An F atom (in a molecule with no bond to the surface; bonded to Cl; F-Cl 1.60 Å) of intact adsorbed ClF3 on fluorinated (-111) face of monoclinic-phase HfO2 carrying 18.3 fluorine atoms per square nanometer (surface coverage 0.76 nm⁻²) was studied in PBEsol ΔSCF on r²SCAN+rVV10 geometries (remark: its lab check passed, but had no case like this; the surface is metastable, as it has a lower form; partly dissociated, with a bond stretched by over 18%; a bond of the surface opens; less sure, as electrons probably drifted into a level that the hole pulls down), where its BE(F 1s) relative to E_vac of the surface prior to adsorption (single-line experimental calibration) equals 694.27 eV.